Computed values

tetragonal Y₂FeAlC (yttrium iron aluminum carbide) (P4/mmm) by DFT-r2SCAN => volume-normalised absorption cross-section of a small spherical particle in water over 400–700 nm 14 μm²/μm³, volume-normalised absorption cross-section of a small spherical particle in water over 700–1350 nm 6.6 μm²/μm³
orthorhombic Ca-Pd-Ga compound Ca₂Pd₄Ga₅ (Fmmm) by DFT-r2SCAN => volume-normalised absorption cross-section of a small spherical particle in water over 400–700 nm 25 μm²/μm³, volume-normalised absorption cross-section of a small spherical particle in water over 700–1350 nm 6.6 μm²/μm³
orthorhombic Ca₃Pd₄Si₄ (calcium palladium silicide) (Immm) by DFT-r2SCAN => volume-normalised absorption cross-section of a small spherical particle in water over 400–700 nm 30 μm²/μm³, volume-normalised absorption cross-section of a small spherical particle in water over 700–1350 nm 8.2 μm²/μm³
LaI2 (I4/mmm) by r²SCAN+rVV10 => volume-normalised absorption cross-section of a small spherical particle in water over 400–700 nm 7.6 μm²/μm³, volume-normalised absorption cross-section of a small spherical particle in water over 700–1350 nm 12 μm²/μm³